DFT results

## tetragonal Yb4Sb2S [I-42d]
HSE06 hybrid DFT results
theoretical minimum vertical gap between the valence and conduction bands: 0.96 eV

## orthorhombic calcium beryllium titanium nitride Ca3BeTiN4 [Pnna]
DFT (PBEsol) results
net spin moment: 0.00 μB per atom

## AgHg2SbF6 [P-31m]
r2SCAN+rVV10 results
theoretical band gap: 0.00 eV

## rhombohedral thallium tantalum sulfide Tl2Ta3S6 [R32]
r2SCAN+rVV10 results
net spin moment: 0.00 μB per atom

## hexagonal AlScCO [P6_3mc]
PBE0 results
theoretical minimum vertical gap between the valence and conduction bands: 4.19 eV
D_calc: 3.60 g/cc

## Y(SeO3)F [P21/m]
HSE06 hybrid DFT results
static dielectric constant κ: 7.4

## tetragonal Ba-Au-Sn compound BaAuSn3 [P4/nmm]
r2SCAN meta-GGA results
D_calc: 7.92 g/cc
formation energy with respect to competing phases: 39 meV/atom
atomization energy per atom: 3.57 eV per atom
D(EF): 0.31 per eV per atom

## rhombohedral palladium sulfide Pd3S8 [R-3]
r2SCAN meta-GGA results
net spin moment: 0.00 μB per atom

## rhombohedral sodium beryllium arsenide Na4BeAs2 [R-3m]
r2SCAN meta-GGA results
theoretical band gap: 1.13 eV

## HgAlS2 [Amm2]
r2SCAN+rVV10 results
D_calc: 5.08 g/cc
formation energy with respect to competing phases: 41 meV/atom
atomization energy per atom: 3.48 eV per atom

## trigonal calcium magnesium titanium oxide Ca5MgTi6O18 [P3], window: 120 400
r2SCAN meta-GGA results
frequency of the most intense Raman mode in the 120–400 cm⁻¹ range: 274 cm-1
scattering efficiency S of the strongest band at Raman shifts from 120 to 400 cm⁻¹: 1072.6 10⁻⁹ per cm and steradian
differential Raman cross-section per unit volume summed over all non-LO lines between 120 and 400 cm⁻¹: 4069.3 10⁻⁹ per cm and steradian
peak area of the strongest Raman mode in the 120–400 cm⁻¹ region normalized to the area of the entire spectrum: 19 %
highest zone-centre vibrational wavenumber excluding the longitudinal-optical (LO) shift: 839 cm-1

## ZrGe2 [Cmcm]
isotropic Eliashberg theory in r2SCAN results
r2SCAN-based critical temperature within the isotropic Migdal–Eliashberg formalism: 0.0 K
lab value: superconducting temperature 0.3 K (oC12 (ZrSi2))

## orthorhombic cadmium hydroxide bromide (Cd(OH)Br) [Pnma]
r2SCAN meta-GGA results
effective hole mass mh* along the direction of largest mass: 26.45 m_0
m*_DOS,h: 2.89 m_0
energy separation between the highest and second-highest valence bands at the VBM k-point: 0.07 eV
minimum splitting between the top two valence bands near the VBM: 0.00 eV
avg. intralayer electron eff. mass: 0.29 m_0

## hexagonal hafnium(III) iodide (HfI3) [P6_3/mcm]
r2SCAN+D4 results
net spin moment: 0.00 μB per atom

## SrRhIrAs2 [I-4m2]
r2SCAN meta-GGA results
D_calc: 8.82 g/cc
formation energy with respect to competing phases: 7 meV/atom
atomization energy per atom: 4.82 eV per atom
D(EF): 0.41 per eV per atom

## LaZnAsTe [R3m]
r2SCAN+rVV10 results
D_calc: 5.74 g/cc
formation energy with respect to competing phases: 223 meV/atom
atomization energy per atom: 3.85 eV per atom